compound  symmetry  system  functional  remark  result  lab value
Pr2Fe2O3S2  I4/mmm  -  DFT (r2SCAN)  4f moments left out  maximum on-site magnetic moment 3.20 Bohr magnetons; Js 0.00 T; energy change from FM to the most stable non-FM ordering -49 meV per magnetic atom  -
Cu7Co6ScO14  R-3  -  r2SCAN+U  -  mean atomic volume 10.2 Å3/atom  -
GdFeNiCu  R3m  -  DFT (r2SCAN)  -  shear modulus μ 48 GPa; tensile modulus 126 GPa  -
CoMn5S4  Pm  gap: own, wavelength: 193, period: 100, width: 30, height: 150  r2SCAN, with independent particles  -  film n at 193 nm 2.14; extinction coefficient k of the film at 193 nm 1.61  -
ThB12  Fm-3m  (211) surface  DFT (r2SCAN)  -  WF 4.45 eV  -
YCrTeO6  P-31c  (10-12)-oriented surface  r2SCAN+U  -  VBM depth below vacuum 5.35 eV  -
HfSn(BO3)2  P-1  -  DFT (r2SCAN)  -  ρ_calc 5.60 g cm⁻³; cohesive energy (E_coh) 6.56 eV per atom  -
verbeekite (PdSe2)  -  (111)-oriented surface  DFT (r2SCAN)  -  E_surf 0.69 J m-2  -
Cs2SiP2  Ibam  -  DFT (r2SCAN)  -  enthalpy of formation -0.62 eV per atom  -
α-AgSbS2  C2/c  -  a fit to the RPA's screening (on r2SCAN's bands)  -  range-separation parameter μ 1.26 Å⁻¹  -
KNaCu6S4  C2/m  -  DD-r2SCANH with spin-orbit coupling  -  computed E_gap 1.57 eV  -
Ca2Hf3O8  R-3m  -  hybrid DFT (HSE06)  -  computed min. direct gap 5.97 eV; computed band gap with SOC 5.75 eV  -
VW2B6  R-3m  -  hybrid DFT (HSE06)  -  computed E_gap 0.00 eV  -
Ni2MnS3  P63/mmc  -  DFT (r2SCAN)  -  maximum on-site magnetic moment 4.18 Bohr magnetons; Js 0.00 T; energy change from FM to the most stable non-FM ordering -279 meV per magnetic atom  -
Fe3Cu3Zn2  P4/mmm  -  r2SCAN, harmonic  -  frequency of the lowest-lying optic mode at the Brillouin-zone centre (r²SCAN, imaginary taken as negative) 88 cm^-1; r2SCAN frequency of the highest-lying Γ phonon before the LO-TO correction 279 cm^-1; lowest phonon frequency at cell-doubling wave vectors from r2SCAN (negative values denote imaginary modes) 46 cm^-1; softest unstable phonon frequency calculated with the r2SCAN functional (negative, or 0 if there is none) 0 cm^-1; r²SCAN maximum phonon frequency ω_max 299 cm^-1; mean vibrational frequency from the r²SCAN functional 174 cm^-1  -
Al2S3  Cc  -  DFT (r2SCAN)  -  ρ_calc 2.29 g cm⁻³; cohesive energy (E_coh) 4.45 eV per atom  Al2S3 (P61): cohesive energy = 4.59 eV per atom (heats of formation); Al2S3 (hexagonal, P63mc): density = 2.37 g/cm³
zincite (ZnO)  -  temperature: 300  DFT (r2SCAN)  -  κL along c at 300 K (r2SCAN-BTE) 53.16 W/(m K)  thermal conductivity = 54 W/(m K) (single crystal, along c, 300 K)
La2Gd2Cu2TiO10  P21/c  -  r2SCAN+U  -  mean atomic volume 12.6 Å3/atom  -
Y2Zr3Rh2  C2/c  -  DFT (r2SCAN)  -  shear modulus μ 23 GPa; tensile modulus 62 GPa  -
CaCu2SnGeTe4  P1  (110) surface  r2SCAN+rVV10  -  E_surf 0.43 J m-2  -
Sc2Sb3Te  P4mm  -  DFT (r2SCAN)  -  magnetic moment 0.00 Bohr magnetons per atom  -
TaMo3  P4/mmm  (111)-oriented surface  DFT (r2SCAN)  -  E_surf 3.34 J m-2  -
VMoTe2Cl6O3F7  Pm  -  r2SCAN+rVV10  -  magnetic moment 0.00 Bohr magnetons per atom  -
Ti5B12O26  C2  -  r2SCAN+U  -  mean atomic volume 8.2 Å3/atom  -